DFT results

tetragonal Rh<sub>2</sub>LaB<sub>2</sub>C [I4/mmm] by PBE → density of states N(E) averaged over approximately E<sub>F</sub> ± 0.4 eV 0.374 states/eV per atom
FeTiSb, (110) thin film, ≈8 Å thick, Ti → Zn substitution at the outermost Ti sites by PBEsol → density of states N(E) averaged over approximately E<sub>F</sub> ± 0.2 eV 0.912 states/eV per atom, spin polarisation near the Fermi level -29.77 %, highest spin magnetic moment among all atomic sites 1.164 Bohr magnetons
orthorhombic SnVNb<sub>2</sub> [Ama2], (010) surface, slab thickness = 11.0 Å by LDA → density of states N(E) averaged over approximately E<sub>F</sub> ± 0.2 eV 1.172 states/eV per atom
monoclinic BiAsSb<sub>2</sub>S<sub>2</sub>Te<sub>4</sub> [Cm] by SevenNet-l3i5+D3(BJ) (machine-learned potential) → E<sub>f</sub> -0.18 eV/atom
orthorhombic NiPdSi<sub>2</sub> [Pmn2<sub>1</sub>], (100) surface, slab thickness = 8.5 Å by LDA → density of states N(E) averaged over approximately E<sub>F</sub> ± 0.2 eV 0.399 states/eV per atom
hexagonal TiSi [P6<sub>3</sub>/mmc] by PBEsol → computed band gap E<sub>g</sub> 0.00 eV [experiment: TiSi (Pnma): band gap 0 eV (metallic, no gap)]
trigonal MnCl<sub>3</sub> [P3<sub>2</sub>12], two-dimensional crystal, 2-layer-thick film by rVV10 (remark: not the ground state) → cleavage energy 0.23 J/m^2
α-quartz SiO2 [P3121], neutral Si vacancy, 27-atom cell, Si-rich by PBEsol+D3 (remark: doubtful: it includes the strain energy of another functional's geometry) → energy of formation 16.14 eV
monoclinic Li<sub>4</sub>B<sub>2</sub>O<sub>5</sub> [C2/c] by PBE → average volume per atom 9.1 Å3/atom
tetragonal Al<sub>4</sub>CuRu [I422] by PBE (remark: doubtful: it includes the strain energy of another functional's geometry) → E<sub>f</sub> -0.31 eV/atom
InAlPAs [R3m], (11-20) surface, 4.1 Å film by LDA → conduction band minimum below the vacuum level 3.97 eV
tetragonal Os<sub>2</sub>ThSi<sub>2</sub> [I4/mmm], (100) surface, slab thickness = 8.4 Å by r2SCAN+SOC (remark: doubtful: it includes the strain energy of another functional's geometry) → surface energy σ 2.38 J/m^2
AlCu2InO4 [P-3m1], (11-20) surface, 7.8 Å film by HSEsol → computed lowest direct bandgap 1.491 eV
cubic Al<sub>2</sub>NiLi [Fm-3m] by PBE → E<sub>f</sub> -0.47 eV/atom
Fe2CoAu [Pmmm], (110) surface, 4.3 Å film by LDA → WF 5.16 eV
Al<sub>2</sub>O<sub>3</sub>, (100) thin film, ≈12 Å thick, Al → Ga substitution at the outermost Al sites by AM05 → conduction band minimum below the vacuum level 3.43 eV
trigonal ordered In<sub>0.75</sub>Ga<sub>0.25</sub>N [P3m1] by PBE+D3(BJ) → computed energy of the lowest unoccupied state relative to the highest occupied state 0.000 eV
orthorhombic ordered Ge<sub>0.5</sub>Si<sub>0.5</sub>O<sub>2</sub> [C222<sub>1</sub>], phosphorus at the oxygen position (site 1 of 2), 1 out of 16 by SevenNet-l3i5 (machine-learned potential) → substitutional energy 4.91 eV
monoclinic Sn<sub>4</sub>Ni<sub>2</sub>CoAu [P2/m] by PBE (remark: doubtful: it includes the strain energy of another functional's geometry) → AuNi<sub>3</sub>Sn<sub>4</sub>–AuCo<sub>3</sub>Sn<sub>4</sub> mixing energy (P2/m endmembers as reference) -12.65 meV/atom
rhombohedral ordered GaAs<sub>0.2</sub>Sb<sub>0.8</sub> [R3m] by PBE (remark: doubtful: it includes the strain energy of another functional's geometry) → E<sub>f</sub> -0.17 eV/atom
cubic PdCs<sub>2</sub>F<sub>6</sub> [Fm-3m], (110) surface, slab thickness = 9.5 Å by PET-OMat-S (machine-learned potential) → surface energy σ 0.13 J/m^2
Si2CGe [R3m], (11-20) surface, 3.6 Å film by PBE → average distance from each atom to its closest neighbor 1.949 Å, film thickness t from the outermost nuclear positions 2.743 Å, minimum interatomic distance 1.818 Å
orthorhombic ordered Ta<sub>0.5</sub>Nb<sub>0.5</sub>N [Pmm2], neutral niobium-on-tantalum antisite, 32-atom supercell by PBE → avg. 1NN radial relaxation around the defect (+ outward, − inward) 0.010 Å, largest displacement of a host atom 0.011 Å
B1 LiF, (110) surface, slab thickness = 12.9 Å by PBE → computed band gap E<sub>g</sub> 6.10 eV [experiment: bulk LiF (Fm-3m): band gap 13.6 eV (direct, at zone centre)]